| formula | symmetry | case | functional | remark | calculated highest occupied to lowest unoccupied eigenvalue gap [eV] |
|---|---|---|---|---|---|
| SSb3Te2 | P-3m1 | P-for-Sb substitution (P_Sb) (site 2 of 3), 1 in every 18 substituted | HSE06+D3(BJ) | - | 0.074 |
| ReO3-type tungstic oxide | - | Ni-for-W substitution (Ni_W), 1 in every 8 substituted | PBEsol | doubtful: the cell isn't fully relaxed | 0.000 |
| In4NP3 | Amm2 | - | r2SCAN+rVV10 | - | 0.000 |
| AlLuNb2O8 | P1 | Ti-for-Nb substitution (Ti_Nb) (6-fold site), 1 in every 6 substituted | N12 | - | 1.141 |